Computed values

At the r²SCAN level, B_Ru in a-Ru70Ta30 (averaged over the different sites) (remark: this method missed its lab check; a learned potential made the glass; some hops differ from the host atom's; sites were chosen for an easy hop of the host's atom) shows a relative activation energy for vacancy hopping vs Ru (barrier difference less binding) of -0.39 eV.

At the PBEsol on r2SCAN geometries level, Pt on Ru's site in amorphous Ru72B28 (mean over sites) (remark: the same calculation in r2SCAN missed its lab check; a learned potential made the glass; some hops differ from the host atom's; sites were chosen for an easy hop of the host's atom) shows a relative activation energy for vacancy hopping vs Ru (barrier difference less binding) of -0.50 eV.

At the PBEsol on r2SCAN geometries level, Re on Ru's site in amorphous Ru50Zr50 (mean over sites) (remark: the same calculation in r2SCAN missed its lab check; a learned potential made the glass; sites were chosen for an easy hop of the host's atom) shows a relative activation energy for vacancy hopping vs Ru (barrier difference less binding) of 0.24 eV.

According to PBEsol on r2SCAN geometries, Au on Ru's site in amorphous Ru50Ti50 (mean over sites) (remark: the same calculation in r2SCAN missed its lab check; a learned potential made the glass; some hops end in hardly any well; some hops differ from the host atom's; sites were chosen for an easy hop of the host's atom) has a relative activation energy for vacancy hopping vs Ru (barrier difference less binding) of -0.45 eV.

At the PBEsol on r2SCAN geometries level, Mg_Ru in a-Ru50Zr50 (averaged over the different sites) (remark: the same calculation in r2SCAN missed its lab check; a learned potential made the glass; some hops end in hardly any well; some hops differ from the host atom's; sites were chosen for an easy hop of the host's atom) shows a relative activation energy for vacancy hopping vs Ru (barrier difference less binding) of -0.24 eV.